* B4SbAsP2 [Pm, No. 6], 2/2 superlattice: PBEsol calculated band-gap energy 0.21 eV
* RhLi2Ga [P21/m, No. 11]: PET-OMAD-S (machine-learned potential) Voigt–Reuss–Hill shear modulus 29.79 GPa, Hill-averaged Young's modulus 78.05 GPa, highest zone-center phonon frequency of the computed cell 465.6 cm⁻¹, isotropic Poisson ratio (VRH) 0.310, longitudinal sound velocity v_l (polycrystalline) 4.343 km/s, aggregate shear-wave velocity V_S 2.279 km/s
* Nb2Cd3Ir3 [R-3m, No. 166], 1/1 superlattice: PBEsol calculated band-gap energy 0.00 eV
* Mg2PtCu3 [R-3m, No. 166]: LDA near-Fermi-level density of states (DOS, window half-width ≈ 0.4 eV) 0.293 states/eV per atom
* RbKAuP [Ama2, No. 40]: PBE0 calculated band-gap energy 2.23 eV
* ordered SrSbO2Br0.5Cl0.5 [P-1, No. 2], 2/2 superlattice: optB88-vdW directionally averaged hole effective mass (harmonic mean) 1.162 m_0
* CsAg2IBrCl [Amm2, No. 38], 1/1 superlattice: LDA+SOC calculated band-gap energy 1.79 eV
* WRh2 [Cmcm, No. 63]: PBEsol+DMFT calculated band-gap energy 0.00 eV